Simulation summary

Sb at the Σ13 (320)[001] symmetric tilt grain boundary in fcc Cu, one solute atom per 0.69 nm² | RPBE (remark: the same calculation in r2SCAN missed its lab check) | segregation energy from a substitutional site in bulk Cu (negative if bound) (most stable site): -0.81 eV